Simulation summary

| crystal | case | functional | remark | result |
|---|---|---|---|---|
| amorphous gallium-zinc oxide (2:1 Ga:Zn) | hydroxyl's O at interstitial H (charge -1; with two electrons trapped on metals) | LAK on r²SCAN geometries | such values missed their lab check; a learned potential made the glass; some sites may ionize in a larger cell; some sites aren't minima in HSE06; most sites include a lasting rearrangement of the glass | ¹⁷O C_Q magnitude (mean of the 10 sites with 1 Ga and 2 Zn neighbors) 5.38 MHz |
| amorphous indium-zinc oxide (1:3 In:Zn) | O atom (of those within 4 Å) whose 1s level changes most at an O vacancy holding one H (charge -1; with two electrons trapped on metals) | HSE06 on r²SCAN geometries | such values missed their lab check; a learned potential made the glass; most sites may ionize in a larger cell; some sites aren't minima in HSE06; some sites include a lasting rearrangement of the glass; most sites are probably less stable than at charge +1 | average absolute ¹⁷O quadrupole coupling constant C_Q for 27 sites 3.57 MHz; smallest magnitude of C_Q = e²qQ/h for ¹⁷O among 27 sites 1.11 MHz; greatest magnitude of C_Q = e²qQ/h for ¹⁷O among 27 sites 5.96 MHz; standard deviation (1σ) of the magnitude of the ¹⁷O quadrupolar coupling constant C_Q over 27 sites 1.38 MHz; ¹⁷O C_Q magnitude (mean of the 3 sites with 2 In and 2 Zn neighbors) 2.04 MHz; ¹⁷O C_Q magnitude (mean of the 6 sites with 1 In and 2 Zn neighbors) 5.13 MHz |
| amorphous In-Ga oxide (In:Ga = 1:1) | O atom (of those within 4 Å) whose 1s level changes most at an O vacancy (charge +2) | LAK on r²SCAN geometries | such values missed their lab check; a learned potential made the glass; some sites aren't minima in HSE06; some sites include a lasting rearrangement of the glass | average absolute ¹⁷O quadrupole coupling constant C_Q for 38 sites 3.72 MHz; smallest magnitude of C_Q = e²qQ/h for ¹⁷O among 38 sites 1.48 MHz; greatest magnitude of C_Q = e²qQ/h for ¹⁷O among 38 sites 6.50 MHz; standard deviation (1σ) of the magnitude of the ¹⁷O quadrupolar coupling constant C_Q over 38 sites 1.44 MHz; ¹⁷O C_Q magnitude (mean of the 10 sites with 2 In and 1 Ga neighbors) 4.99 MHz; ¹⁷O C_Q magnitude (mean of the 3 sites with 2 In and 2 Ga neighbors) 2.68 MHz |
| amorphous In-Ga-Zn-O (In:Ga:Zn = 3:2:1) | O atom (of those within 4 Å) whose 1s level changes most at an O vacancy holding one H (charge +1) | LAK on r²SCAN geometries | such values missed their lab check; a learned potential made the glass; some sites include a lasting rearrangement of the glass | ¹⁷O C_Q magnitude (mean of the 5 sites with 3 In and 1 Ga neighbors) 2.36 MHz; ¹⁷O C_Q magnitude (mean of the 3 sites with 1 In and 2 Ga neighbors) 4.36 MHz; ¹⁷O NQCC magnitude abs(C_Q), averaged over the 3 sites where it is bonded to 1 In, 2 Ga and 1 Zn 2.09 MHz |
| amorphous gallium-zinc oxide (1:1 Ga:Zn) | O atom (of those within 4 Å) whose 1s level changes most at an O vacancy holding one H (charge +1) | r2SCAN | such values missed their lab check; a learned potential made the glass; some sites include a lasting rearrangement of the glass | mean magnitude of the nuclear quadrupole coupling constant C_Q of ¹⁷O over the 4 sites bonded to 3 Ga 5.10 MHz; ¹⁷O C_Q magnitude (mean of the 4 sites with 1 Ga and 2 Zn neighbors) 5.03 MHz |
| amorphous indium-zinc oxide (1:1 In:Zn) | hydroxyl's O at interstitial H (charge +1) | LAK on r²SCAN geometries | such values missed their lab check; a learned potential made the glass; some sites aren't minima in HSE06; some sites include a lasting rearrangement of the glass | average absolute ¹⁷O quadrupole coupling constant C_Q for 28 sites 4.93 MHz; smallest magnitude of C_Q = e²qQ/h for ¹⁷O among 28 sites 2.12 MHz; greatest magnitude of C_Q = e²qQ/h for ¹⁷O among 28 sites 7.21 MHz; standard deviation (1σ) of the magnitude of the ¹⁷O quadrupolar coupling constant C_Q over 28 sites 1.24 MHz; ¹⁷O C_Q magnitude (mean of the 9 sites with 2 In and 1 Zn neighbors) 4.64 MHz; mean magnitude of the nuclear quadrupole coupling constant C_Q of ¹⁷O over the 8 sites bonded to 3 In 4.92 MHz |
| amorphous In-Ga oxide (In:Ga = 1:2) | O atom (of those within 4 Å) whose 1s level changes most at an O vacancy (charge 0) | HSE06 on r²SCAN geometries | such values missed their lab check; a learned potential made the glass; some sites may ionize in a larger cell; some sites include a lasting rearrangement of the glass | ¹⁷O C_Q magnitude (mean of the 3 sites with 2 In and 2 Ga neighbors) 2.66 MHz; ¹⁷O C_Q magnitude (mean of the 14 sites with 1 In and 2 Ga neighbors) 5.20 MHz |
| amorphous indium-gallium oxide (3:1 In:Ga) | O atom (of those within 4 Å) whose 1s level changes most at interstitial H (charge -1) | HSE06 on r²SCAN geometries | such values missed their lab check; a learned potential made the glass; some sites may ionize in a larger cell; some sites aren't minima in HSE06; some sites include a lasting rearrangement of the glass; most sites probably have a lower form | ¹⁷O C_Q magnitude (mean of the 3 sites with 3 In and 1 Ga neighbors) 3.11 MHz; mean magnitude of the nuclear quadrupole coupling constant C_Q of ¹⁷O over the 8 sites bonded to 4 In 2.76 MHz; ¹⁷O C_Q magnitude (mean of the 3 sites with 1 In and 2 Ga neighbors) 5.89 MHz |
| amorphous In-Ga-Zn-O (In:Ga:Zn = 3:1:1) | hydroxyl's O at interstitial H (charge -1; with two electrons trapped on metals) | HSE06 on r²SCAN geometries | such values missed their lab check; a learned potential made the glass; most sites may ionize in a larger cell; some sites aren't minima in HSE06; most sites include a lasting rearrangement of the glass; most sites are probably less stable than at charge +1 | ¹⁷O C_Q magnitude (mean of the 4 sites with 1 In and 2 Zn neighbors) 4.24 MHz |
| amorphous In-Ga-Zn oxide (In:Ga:Zn = 5:1:6) | hydroxyl's O at interstitial H (charge +1) | HSE06 on r²SCAN geometries | such values missed their lab check; a learned potential made the glass; some sites aren't minima in HSE06; some sites include a lasting rearrangement of the glass | ¹⁷O C_Q magnitude (mean of the 8 sites with 1 In and 2 Zn neighbors) 4.95 MHz |
| amorphous InGaZnO4 of low density (5.24 g/cm³) | O atom (of those within 4 Å) whose 1s level changes most at an O vacancy (charge 0) | r2SCAN | such values missed their lab check; a learned potential made the glass; some sites aren't minima in HSE06; some sites include a lasting rearrangement of the glass | ¹⁷O NQCC magnitude abs(C_Q), averaged over the 8 sites where it is bonded to 1 In, 1 Ga and 1 Zn 4.58 MHz |
| amorphous In-Ga-Zn-O (In:Ga:Zn = 2:3:1) | O atom (of those within 4 Å) whose 1s level changes most at an O vacancy holding two H (charge 0) | LAK on r²SCAN geometries | such values missed their lab check; a learned potential made the glass; some sites include a lasting rearrangement of the glass | average absolute ¹⁷O quadrupole coupling constant C_Q for 8 sites 3.72 MHz; smallest magnitude of C_Q = e²qQ/h for ¹⁷O among 8 sites 1.82 MHz; greatest magnitude of C_Q = e²qQ/h for ¹⁷O among 8 sites 5.32 MHz; standard deviation (1σ) of the magnitude of the ¹⁷O quadrupolar coupling constant C_Q over 8 sites 1.21 MHz |
| amorphous In-Zn oxide (In:Zn = 5:1) | hydroxyl's O at interstitial H (charge +1) | HSE06 on r²SCAN geometries | such values missed their lab check; a learned potential made the glass; some sites include a lasting rearrangement of the glass | average absolute ¹⁷O quadrupole coupling constant C_Q for 28 sites 4.96 MHz; smallest magnitude of C_Q = e²qQ/h for ¹⁷O among 28 sites 2.82 MHz; greatest magnitude of C_Q = e²qQ/h for ¹⁷O among 28 sites 6.73 MHz; standard deviation (1σ) of the magnitude of the ¹⁷O quadrupolar coupling constant C_Q over 28 sites 1.01 MHz; ¹⁷O C_Q magnitude (mean of the 6 sites with 2 In and 1 Zn neighbors) 5.00 MHz; mean magnitude of the nuclear quadrupole coupling constant C_Q of ¹⁷O over the 17 sites bonded to 3 In 4.85 MHz |
| amorphous gallium-zinc oxide (1:5 Ga:Zn) | O atom (of those within 4 Å) whose 1s level changes most at an O vacancy (charge +2) | HSE06 on r²SCAN geometries | such values missed their lab check; a learned potential made the glass; some sites include a lasting rearrangement of the glass | mean magnitude of the nuclear quadrupole coupling constant C_Q of ¹⁷O over the 3 sites bonded to 3 Zn 3.64 MHz; mean magnitude of the nuclear quadrupole coupling constant C_Q of ¹⁷O over the 7 sites bonded to 4 Zn 2.14 MHz |
| amorphous In-Ga-Zn-O (In:Ga:Zn = 5:1:3) | hydroxyl's O at interstitial H (charge -1; with two electrons trapped on metals) | r2SCAN | such values missed their lab check; a learned potential made the glass; most sites may ionize in a larger cell; some sites aren't minima in HSE06; most sites include a lasting rearrangement of the glass; most sites are probably less stable than at charge +1 | average absolute ¹⁷O quadrupole coupling constant C_Q for 26 sites 4.77 MHz; smallest magnitude of C_Q = e²qQ/h for ¹⁷O among 26 sites 1.80 MHz; greatest magnitude of C_Q = e²qQ/h for ¹⁷O among 26 sites 7.12 MHz; standard deviation (1σ) of the magnitude of the ¹⁷O quadrupolar coupling constant C_Q over 26 sites 1.20 MHz; ¹⁷O C_Q magnitude (mean of the 10 sites with 2 In and 1 Zn neighbors) 4.53 MHz; mean magnitude of the nuclear quadrupole coupling constant C_Q of ¹⁷O over the 4 sites bonded to 3 In 4.58 MHz |
| amorphous In-Ga-Zn-O (In:Ga:Zn = 1:4:1) | O atom (of those within 4 Å) whose 1s level changes most at an O vacancy (charge +2) | HSE06 on r²SCAN geometries | such values missed their lab check; a learned potential made the glass; most sites include a lasting rearrangement of the glass | ¹⁷O C_Q magnitude (mean of the 3 sites with 1 Ga and 2 Zn neighbors) 4.45 MHz; ¹⁷O C_Q magnitude (mean of the 3 sites with 2 In and 2 Ga neighbors) 2.84 MHz; ¹⁷O C_Q magnitude (mean of the 5 sites with 1 In and 2 Ga neighbors) 5.29 MHz; ¹⁷O NQCC magnitude abs(C_Q), averaged over the 3 sites where it is bonded to 1 In, 1 Ga and 1 Zn 5.73 MHz |
| amorphous In-Ga-Zn-O (In:Ga:Zn = 2:1:3) | hydroxyl's O at interstitial H (charge +1) | LAK on r²SCAN geometries | such values missed their lab check; a learned potential made the glass; some sites include a lasting rearrangement of the glass | average absolute ¹⁷O quadrupole coupling constant C_Q for 29 sites 5.37 MHz; smallest magnitude of C_Q = e²qQ/h for ¹⁷O among 29 sites 3.10 MHz; greatest magnitude of C_Q = e²qQ/h for ¹⁷O among 29 sites 7.13 MHz; standard deviation (1σ) of the magnitude of the ¹⁷O quadrupolar coupling constant C_Q over 29 sites 1.01 MHz; ¹⁷O C_Q magnitude (mean of the 8 sites with 2 In and 1 Zn neighbors) 5.38 MHz; mean magnitude of the nuclear quadrupole coupling constant C_Q of ¹⁷O over the 3 sites bonded to 3 In 5.80 MHz |